Calculated properties

At the r²SCAN level, the (100) surface plane of MoIn2O6 (space group P42/mnm) (O termination above 2 O) shows an outward displacement of the outermost O atoms relative to the slab centre of 0.12 Å. At the r2SCAN+U level, a chemically disordered alloy of Ta2V0.083Ni0.917O6 (space group P42/mnm) shows a heat of mixing of 0.2 meV per atom, a solid-solution interaction parameter W of 0.023 eV per shared site, a density of 8.39 g/cm3 and a V/V_Vegard − 1 of 0.0 %. According to HSE06, F on O's site next to Ga on Zn's site in wurtzite ZnO (space group P63mc) has an association energy (F(O)^{•} + Ga(Zn)^{•} → (F(O)-Ga(Zn))^{••}, positive if bound) of -0.90 eV. At the HSE06 level, the (001) surface plane of beta-MoZnO4 (O termination above O and ZnMo, from the bulk band edges) shows an electron affinity (EA) of 5.58 eV. According to HSE06, F substituting for S in sulvanite-type TaCu3S4 has an E(+/0) - E_VBM of 1.98 eV, an E_CBM - E(+/0) of 0.94 eV, an E(0/-) - E_VBM of 2.64 eV and an E_CBM - E(0/-) of 0.28 eV. According to CCSD(T) embedded in RPA+, S migration by the vacancy mechanism in SiC (3C, on Si's site, paired with a vacancy of Si, charge +1, unpaired electrons: 1) (remark: The program warned of gap_may_close and lost_moment; The program warned of embedding_orbital_count_uncertain, gap_may_close and lost_moment; this method missed its lab check) has a migration barrier in all three dimensions of 6.33 eV. According to HSE06, the (11-1) surface of Cd2Zn2TeSe3 (space group C2) (ending in Te over CdZn, from the bulk band edges) has an electron affinity (EA) of 4.31 eV. At the r2SCAN with HSE06 band edges level, a Sb interstitial in valentinite (Sb2O3) (at the defect's most favorable μ limit) shows a defect formation energy at the valence band maximum (q = +3) of -2.57 eV, a defect formation energy at the valence band maximum (q = +1) of 1.32 eV, a defect formation energy at the valence band maximum (q = 0) of 3.97 eV, a defect formation energy at the valence band maximum (q = -1) of 5.56 eV, a defect formation energy at the valence band maximum (q = -2) of 7.84 eV and a defect formation energy at the valence band maximum (q = -3) of 9.68 eV. According to HSE06, MgSrSbI (space group R-3m) has a calculated Eg (1L) of 2.07 eV. At the r²SCAN level, the (10-11) surface plane of ordered Ta0.5Nb0.5C (space group R-3m) (half a layer of Nb termination above C) shows an outward displacement of the outermost Nb atoms relative to the slab centre of -0.21 Å. According to r²SCAN, the Ca–F complex (Ca(Zr)–F(O)) in monoclinic ZrO2 (space group P21/c) has a minimum energy found with respect to the nearest pair for charge -1 and defect–defect distance 4.91 Å of 0.56 eV and a minimum energy found with respect to the nearest pair for charge -1 and defect–defect distance 5.02 Å of 0.56 eV. According to r2SCAN with HSE06 band edges, interstitial La in La2Si2O7 (space group P1) (in the growth that favours it most) has a formation energy (EF = Eg/2) of 2.91 eV.